Simulation summary

Crystal  Symmetry  System  lab value  Method  Result
tetragonal KMgAs  P4/nmm, tetragonal  -  -  Boltzmann equation in r²SCAN  fractional contribution of intermode tunnelling to κ$_{ph}$ at room temperature from the phonon Boltzmann equation in r2SCAN 1.82 %; lattice thermal conductivity anisotropy ratio κ$_{max}$/κ$_{min}$ at room temperature (BTE, r2SCAN) 3.05; smallest principal value of the lattice thermal conductivity tensor at room temperature calculated with the r²SCAN functional 1.90 W/(m K); mean ratio of phonon line width to phonon frequency at room temperature (DFT-BTE, r2SCAN) 1.39 %; r2SCAN BTE lattice thermal conductivity at room temperature, averaged over x, y and z 4.49 W/(m K)
rhombohedral GaGeO$_{2}$  R$\bar{3}$m, rhombohedral  -  -  DFT (r2SCAN)  calculated electronic band gap 0.00 eV
Zr3Os  I-42m  (001) surface  -  DFT (r2SCAN)  E$_{surf}$ 1.73 J m⁻²
tetragonal YRhGa$_{3}$Ge  I4mm, tetragonal  -  -  DFT (r2SCAN)  incompressibility 96 GPa
Zr5In4Al  P4/mmm  -  -  DFT (r2SCAN)  width of the hyperbolic energy window 0.00 eV; C* 3; lightness index L* 73; redness (a*) 3; CIELAB b* 0.0; minimum ħω_p over polarizations 2.51 eV
monoclinic In$_{4}$SnTe$_{7}$  Pc, monoclinic  -  -  r²SCAN+rVV10  calculated electronic band gap 1.47 eV
LiPd6In8  Pm-3m  -  -  Meep, on r²SCAN  wire-grid polarizer extinction ratio at 365 nm 18.8 dB; WGP transmittance at 365 nm 63 %
monoclinic InAlTe$_{3}$  Cc, monoclinic  -  -  DFT (r2SCAN)  ε$_{inf}$ 7.98; lowest optical phonon frequency at Γ 38 cm⁻¹; highest zone-centre vibrational frequency including the LO shift 358 cm⁻¹
orthorhombic BaZnCl$_{4}$  Pnna, orthorhombic  -  -  strained cells' levels (r²SCAN, without spin-orbit coupling)  deformation potential constant for holes 1.0 eV
orthorhombic CaHf$_{3}$O  Cmcm, orthorhombic  -  -  DFT (r2SCAN)  volumetric mass density 9.95 g/cm3; signed distance to the hull of all other phases (positive above) 459 meV atom⁻¹; energy of cohesion 5.63 eV/atom; DOS at the Fermi level 0.58 per eV per atom
tetragonal Li$_{2}$ZnSnTe$_{4}$(101) surface  I$\bar{4}$2m, tetragonal  -  -  r²SCAN+rVV10  E$_{surf}$ 0.42 J m⁻²
Mg2Ge3O8  C2/m  -  -  perturbation theory (r²SCAN)  optical dielectric constant (AMSET input) 3.3
tetragonal Zn$_{2}$SiS$_{4}$  I$\bar{4}$2m, tetragonal  -  -  hybrid DFT (HSE06)  formation energy -0.86 eV/atom
tetragonal BeCdSi$_{2}$P$_{4}$  I$\bar{4}$, tetragonal  -  -  G0W0@r²SCAN  G0W0 onset of fast impact ionisation for electrons 5.56 eV; calculated E$_{g}$ (G0W0, as used in the ionization rates) 2.25 eV; fast impact ionisation onset E$_{onset}$ for holes (G₀W₀) 4.8 eV; G0W0 electron lifetime at 15 eV above the CBM 0.53 fs
Sr3Ga3N5  P-1  -  density = 5.322 g/cm³ (triclinic, X-ray density)  DFT (r2SCAN)  volumetric mass density 5.34 g/cm3; signed distance to the hull of all other phases (positive above) -2 meV atom⁻¹; energy of cohesion 4.21 eV/atom
rhombohedral TaSe  R$\bar{3}$m, rhombohedral  -  -  r²SCAN+rVV10, from the Fermi surface  direction-averaged plasma frequency 1.71 eV